r2SCAN+SOC gives Nb substituting for Ta in TaWMoCo9 (R3m) (1 in 4) a density of states within about 0.4 eV of the Fermi level of 0.837 states/eV per atom.

HSE12 gives a neutral Li interstitial in Hf2S2SeTe (P1) (24-atom cell) a density of states within about 0.4 eV of the Fermi level of 0.206 states/eV per atom.

DFT (r2SCAN) gives an aluminum dopant on a gallium site in tantalum gallium nitride Ta₁₀Ga₆N (No. 162) (1 in 12) (remark: doubtful: the average over energy may be far from the value at the Fermi level itself, and can even change the other way) a density of states within about 0.4 eV of the Fermi level of 0.374 states/eV per atom.

HSE06+D3(BJ) predicts that a tin dopant on a platinum site in platinum telluride PtTe (No. 166) (7.14% Sn) has a density of states within about 0.4 eV of the Fermi level of 0.361 states/eV per atom.